First-principles data

| Formula | Space group | Functional | Mean atomic volume [A^3/atom] |
|---|---|---|---|
| Cu3Ir4Ge2 | P-3m1, no. 164 | HISS | 13.0 |